First-principles data

DFT (PBEsol) gives Li4H4SeSO10 [No. 1] an alloy formation enthalpy from the P21 parent compounds Li<sub>2</sub>H<sub>2</sub>SeO<sub>5</sub> and Li<sub>2</sub>H<sub>2</sub>SO<sub>5</sub> of 0.818 meV/atom.